Crystal	Case	Theory	Remark	Lowest-energy charge state when the Fermi level is at the conduction band edge of the WSe$_{2}$ monolayer [e]
Se vacancy plus one F atom near the interface of amorphous HfO$_{2}$ on monolayer WSe$_{2}$	1.6 Å into the monolayer WSe2 from interface 1	r2SCAN+rVV10	one site in one model; shallow levels aren't counted; includes a wider rearrangement of the stack; its depth differs with its charge	-2